Calculated properties

## fcc argon, under an applied pressure of 3 GPa
rVV10 results
calculated E_g: 8.77 eV
observed: Ar (solid, Fm-3m) at ambient pressure: band gap = 14.16 eV

## In2Ga2Te3S (Cm, #8)
HSE12s results
remark: doubtful: the cells may differ in a second way, such as a distortion that only some of them made, so their differences needn't come from the stated change
calculated E_g: 0.38 eV

## TaCr2Mo8 (C2/m)
HSE results
calculated E_g: 0.00 eV

## BeAl2SiN4 (I-42m)
mBJ results
calculated E_g: 4.95 eV

## Si5GeN8 (Cc, #9)
HSE results
calculated E_g: 5.79 eV

## Zn3CdHgSeTe4 (Pm, #6), uniaxial strain ε = +1.5% along [010]
LDA results
remark: doubtful: the gap is so narrow that the bands may be crossed or inverted
calculated E_g: 0.03 eV

## HfTiNi2Si2 (Amm2, #38), under biaxial strain of +1.5% in the (001) plane
MGGAC results
calculated E_g: 0.00 eV

## LuIrAl (P-62m, #189)
HSE results
calculated E_g: 0.00 eV

## Sr2Au4AgSn3 (P-4m2), +2% biaxial strain in the (001) plane
r²SCAN results
calculated E_g: 0.00 eV

## AgCuF6 (P312, #149), shear strain of +3.6% between the [1-100] and [0001] directions
rVV10 results
calculated E_g: 0.00 eV

## Cd4Mg2SeTe5 (Cm)
HSE results
calculated E_g: 1.91 eV

## TaSiGe (P3112, #151)
HSE03 results
calculated E_g: 0.00 eV
observed: TaSiGe (phase not stated): band gap = 0 eV (metallic, no gap)

## Cd4S3Se (Pmn21, #31)
GGA-PBEsol results
calculated E_g: 0.93 eV

## Li2InAlSSe3 (P1, #1)
r²SCAN results
calculated E_g: 2.89 eV

## Mg2In3MnS8 (R-3m, #166)
HSE results
calculated E_g: 0.00 eV

## MoTiCSi (R3m, #160)
GGA-PBEsol results
calculated E_g: 0.00 eV